| Crystal | Space group | Case | Functional | Remark | Result |
|---|---|---|---|---|---|
| Hf2Cu2Si2AsP | P4mm | - | PBEsol | - | density of states within about 0.2 eV of the Fermi level 0.169 states/eV per atom; shear modulus (Hill average) 89.40 GPa; Young's modulus (Hill average) 223.3 GPa; elastic constant C11 278.4 GPa; elastic constant C12 96.26 GPa; elastic constant C13 98.11 GPa |
| Pd5Mg | P-62m | - | WC | doubtful | density of states within about 0.2 eV of the Fermi level 1.263 states/eV per atom |
| Sc3MgAg2 | P4/mmm | - | LDA | - | density of states within about 0.2 eV of the Fermi level 1.062 states/eV per atom |
| Rh2CuGa | Fm-3m | - | r2SCAN | - | density of states within about 0.2 eV of the Fermi level 0.887 states/eV per atom; mean Fermi velocity 3.899 10⁵ m/s; shear modulus (Hill average) 83.63 GPa; Young's modulus (Hill average) 222.0 GPa; elastic constant C11 279.7 GPa; elastic constant C12 181.9 GPa |
| Mn2Fe2HfZrSi4 | C222 | +5.4% shear strain between [010] and [001] | r2SCAN+rVV10 | - | density of states within about 0.2 eV of the Fermi level 0.407 states/eV per atom; spin polarisation near the Fermi level 25.23 %; largest spin moment on one atom 2.721 μB |
| Cd2Cu | P4/mmm | - | PBEsol | - | density of states within about 0.2 eV of the Fermi level 0.223 states/eV per atom; Drude plasma energy (mean over directions) 8.377 eV; Drude plasma energy (in the basal plane) 8.463 eV; Drude plasma energy (along c) 8.202 eV; resistivity times mean free path, ρλ (mean over directions) 10.29 10⁻¹⁶ Ω m²; resistivity times mean free path, ρλ (in the basal plane) 10.11 10⁻¹⁶ Ω m² |
| Au3Pd | P63/mmc | in the unit cell of Au3Cu | PBEsol | - | density of states within about 0.2 eV of the Fermi level 0.306 states/eV per atom |
| ZnAu2Al | P63/mmc | - | r2SCAN | - | density of states within about 0.2 eV of the Fermi level 0.190 states/eV per atom |
| Au3Ge | Pm-3m | - | HSE06 | - | density of states within about 0.2 eV of the Fermi level 0.273 states/eV per atom |
| CaLaCuGa | F-43m | - | MS2 | - | density of states within about 0.2 eV of the Fermi level 0.665 states/eV per atom; mean Fermi velocity 4.482 10⁵ m/s |
| Zr3Ga | Pm-3m | on the lattice of Zr3Sn | HISS | - | density of states within about 0.2 eV of the Fermi level 0.666 states/eV per atom; mean Fermi velocity 3.913 10⁵ m/s |
| La2AuAg3 | Pmm2 | - | r2SCAN+SOC | - | density of states within about 0.2 eV of the Fermi level 0.756 states/eV per atom |